DFT results

| Compound | Space group | Method | Calculated band gap [eV] |
|---|---|---|---|
| YSc$_{2}$Mg$_{8}$ | C2/m | DFT (r2SCAN) | 0.0 |
| Ni$_{2}$O$_{3}$ (nickelic oxide) | Ia$\bar{3}$ | hybrid DFT (HSE06) | 0.0 |
| LaCoN$_{3}$ | P$\bar{1}$ | hybrid DFT (HSE06) | 1.6 |
| CsGaMo$_{2}$O$_{8}$ | P$\bar{3}$m1 | hybrid DFT (HSE06) | 5.6 |